Calculated properties

We ran r2SCAN on Zr2Nb3W (R-3m) and found that its calculated band gap E_g is 0.00 eV.
When In2Se5 (C2/c) is calculated with HSE06, the calculated band gap E_g is 1.84 eV.
We ran HSE06 on SrEuAu2P2 (P-3m1) and found that its calculated band gap E_g is 0.00 eV.
When KNaCmNbO5 (P4/nmm) is calculated with HSE06, the calculated band gap E_g is 4.19 eV.
When Ca3NbO6 (P2_1/c) is calculated with HSE06, the calculated band gap E_g is 0.16 eV.
We ran HSE06 on Na3AgU2Se6 (C2/m) and found that its calculated band gap E_g is 2.01 eV.
When Ce3Si6N11 (P4bm) is calculated with HSE06, the calculated band gap E_g is 3.53 eV.
We ran HSE06 on In2SnTe4 (P-42m) and found that its calculated band gap E_g is 0.40 eV.
We ran r2SCAN+rVV10 on Cs2CaEuBi2 (P-4m2) and found that its calculated band gap E_g is 0.34 eV.
We ran HSE06 on Rb5Hf2F13 (C2/m) and found that its calculated band gap E_g is 8.38 eV.
We ran r2SCAN on TaNbAu2 (Pmma) and found that its calculated band gap E_g is 0.00 eV.
When FePt5As (P4/mmm) is calculated with r2SCAN, the calculated band gap E_g is 0.00 eV.